DFT (r2SCAN) run on filled β-Mn-type Pd2Mo3N finished: electron phonon coupling lambda = 0.26, three lowest branches share of lambda = 5 %, superconducting temperature = 0.00 K, superconducting temperature anisotropic = 0.00 K, Sommerfeld coefficient with phonon enhancement = 4.5 mJ/(K² mol of formula units), states of both spins at Fermi level = 0.25 per eV per atom